With r2SCAN with HSE06 band edges, we obtain for the point defect Pd_In in InAl₃P₄ (space group P4̄3m, no. 215) (ordered alloy) (remark: less sure for a partly filled d or f shell; a charge may not be stable; the host's gap may be too narrow) a transition level above valence band (+2/+1) of 0.13 eV and a transition level below conduction band (+2/+1) of 2.27 eV.
Calculations on interstitial F in ZrSiO4 (space group I41/amd) with r2SCAN with HSE06 band edges (remark: a lower state may be missing; the host's gap may be too narrow; the carriers probably lie mostly on the host's atoms; the guest may have taken a host atom's site) yield a transition level above valence band (+1/-1) of 1.99 eV and a transition level below conduction band (+1/-1) of 4.46 eV.
Calculations on Ni on Ga's site in GaAlSb2 (space group P-4m2) (an ordered alloy) with DFT-HSE06 (remark: spin-orbit coupling matters here, and is left out; may be too deep; less sure for a partly filled d or f shell; this method missed its lab check) yield a transition level above valence band (0/-1) of 0.20 eV and a transition level below conduction band (0/-1) of 0.90 eV.
With DFT-r2SCAN, we obtain for the point defect Fe_Si in 3C-silicon carbide (space group F4̄3m, no. 216) (total magnetization (μB): 4 for q = 0, 5 for q = -1) (remark: this method missed its lab check) a transition level above valence band (0/-1) of 0.92 eV and a transition level below conduction band (0/-1) of 0.80 eV.
Calculations on a single Cs atom adsorbed on a suspended h-BN monolayer with r2SCAN+rVV10 (remark: the electrons may not be bound; such values missed their lab check) yield a transition level above valence band (+1/0) of 3.06 eV and a transition level relative to the vacuum level (+1/0) of -2.98 eV.
Calculations on the point defect Agᵢ in fluorite calcium fluoride with r2SCAN with HSE06 band edges (remark: a lower state may be missing; less sure for a partly filled d or f shell; an unsure finite-size correction; the carriers may be the host's own; a charge may not be stable; the host's gap may be too narrow) yield a transition level above valence band (+2/+1) of 1.57 eV and a transition level below conduction band (+2/+1) of 7.88 eV.
With DFT-HSE06, we obtain for the Al_Si-Si_N complex in beta-silicon nitride (N site with 3 Si ligands, mean bond length 1.73 Å, net spin moment 1 μB when the charge is +3 and 0 μB when it is +2, metastable geometry at charge +2) (remark: one charge is never the lowest (negative U)) a transition level above valence band (+3/+2) of 0.57 eV and a transition level below conduction band (+3/+2) of 5.19 eV.
Calculations on N on O's site next to N on O's site in rhombohedral LaAlO3 (space group R-3c) (in its lowest form at each charge) with DD-r2SCAN (remark: not checked against measurements) yield a transition level above valence band (+3/+2) of 2.00 eV.
Calculations on the point defect Gd_Sn in zinc orthostannate (Zn₂SnO₄) (space group P4₁22, no. 91) with DFT-HSE06 (remark: the host's gap may be too narrow; not checked against measurements; 4f levels left out) yield a transition level above valence band (+1/-1) of 0.78 eV and a transition level below conduction band (+1/-1) of 2.53 eV.
Calculations on the F_O-Zr_Al complex in α-aluminum oxide (space group R3̄c, no. 167) (lowest-energy structure taken separately for each charge) with DFT-r2SCAN (remark: the spin is unsure; not checked against measurements) yield a transition level above valence band (+1/0) of 5.70 eV, a pressure coefficient of the transition level's height above the valence band (+1/0) of 20 meV/GPa and a pressure coefficient of the transition level's depth below the conduction band (+1/0) of 30 meV/GPa.
With DD-r2SCAN, we obtain for the point defect Si_P in zinc-blende gallium(III) phosphide (space group F4̄3m, no. 216) (lowest-energy structure taken separately for each charge) (remark: not checked against measurements) a transition level above valence band (0/-1) of 0.21 eV, a pressure coefficient of the transition level's height above the valence band (0/-1) of -2 meV/GPa and a pressure coefficient of the transition level's depth below the conduction band (0/-1) of -16 meV/GPa. When GaP (F-43m) is measured, the defect level above the valence band is 0.204 eV (for Si, acceptor, luminescence).
Calculations on the point defect N_O in monoclinic zirconium dioxide (O site with 3 Zr ligands, mean bond length 2.09 Å, net spin moment 1 μB when the charge is +4 and 0 μB when it is +3, metastable geometry at charge +4) with HISS (remark: it has rearranged away from the named sites; one charge is never the lowest (negative U); the spin is unsure; this method missed its lab check) yield a transition level above valence band (+4/+3) of 1.97 eV and a transition level below conduction band (+4/+3) of 4.17 eV.
With DD-r2SCAN, we obtain for the Ge_Al-Ti_Al complex in wurtzite aluminum nitride (space group P6₃mc, no. 186) (lowest-energy structure taken separately for each charge) (remark: the pair may not be bound; its two charges lie on unlike sites or axes; not checked against measurements) a transition level above valence band (+2/+1) of 3.29 eV, a pressure coefficient of the transition level's height above the valence band (+2/+1) of 10 meV/GPa and a pressure coefficient of the transition level's depth below the conduction band (+2/+1) of 34 meV/GPa.
With DD-r2SCAN, we obtain for Mg on C's site next to interstitial H in C (space group Fd-3m) (in its lowest form at each charge) a transition level above valence band (0/-1) of 2.19 eV, a pressure coefficient of the transition level's height above the valence band (0/-1) of 1 meV/GPa and a pressure coefficient of the transition level's depth below the conduction band (0/-1) of 4 meV/GPa.
With DFT-r2SCAN, we obtain for Sr on Hf's site next to Y on Hf's site in HfO2 (space group Pca21) (in its lowest form at each charge) (remark: the pair may not be bound; its two charges lie on unlike sites or axes; not checked against measurements) a transition level above valence band (-1/-3) of 0.60 eV, a pressure coefficient of the transition level's height above the valence band (-1/-3) of 10 meV/GPa and a pressure coefficient of the transition level's depth below the conduction band (-1/-3) of 1 meV/GPa.
Calculations on gold interstitial in amorphous Si₃N₄ (energetically preferred site of each cell, arithmetic mean over cells) with DFT-r2SCAN (remark: not checked against measurements; a learned potential made the glass; the guest binds to a flaw of the glass in some cells; charge or spin leaves the guest in some cells; inside a band) yield a transition level above valence band (+2/+1) of -0.24 eV.